formula, case, method, remark, result
B on Si's site near the interface of pseudomorphic Si0.75Ge0.25 on Si(001), 7.6 Å into the Si0.75Ge0.25 from interface 1, TASK, one site in one model; shallow levels aren't counted, stable charge across the gap of Si0.75Ge0.25 -1 e
vacant O site with 2 neighboring Hf exchanged for 2 La near the boundary between an amorphous HfO2 film and the underlying amorphous InGaZnO4, "5.7 Å deep in a-HfO2, measured from interface 1", HISS, one site in one model; a metastable level in HSE06; the same calculation in HSE06 missed its lab check, transition level above valence band of amorphous InGaZnO4 (+1/0) 1.90 eV